DFT results

ZnCdHgAsI₃ (space group Pm, monoclinic) by r²SCAN+D3(BJ) (remark: doubtful: it includes the strain energy of another functional's geometry) -> formation energy referenced to the Pm phases of Cd₂HgAsI₃ and Zn₂HgAsI₃ -2.228 meV per atom